Computed values

orthorhombic Zn3CuIr2 (#65)
functional: r2SCAN
Ir-site V_zz: 1.23 ×10²¹ V/m²
(V_xx − V_yy)/V_zz at the Ir site: 0.50
Ir NQCC (absolute value): 24.3 MHz
maximum iridium nuclear quadrupole resonance (NQR) frequency: 12.7 MHz

monoclinic Au2Ag5 (#15)
functional: r2SCAN
Au-site V_zz: 2.22 ×10²¹ V/m²
(V_xx − V_yy)/V_zz at the Au site: 0.53
Au NQCC (absolute value): 29.3 MHz
maximum gold nuclear quadrupole resonance (NQR) frequency: 15.3 MHz

FePt2Cu (P4/mmm)
functional: r2SCAN
Pt-site V_zz: 12.1 ×10²¹ V/m²
(V_xx − V_yy)/V_zz at the Pt site: 0.00

hexagonal In2CuLa6 (#189)
functional: r2SCAN
Cu-site V_zz: 5.57 ×10²¹ V/m²
(V_xx − V_yy)/V_zz at the Cu site: 0.01
Cu NQCC (absolute value): 29.6 MHz
maximum copper nuclear quadrupole resonance (NQR) frequency: 14.8 MHz
In-site V_zz: 15.3 ×10²¹ V/m²
(V_xx − V_yy)/V_zz at the In site: 0.10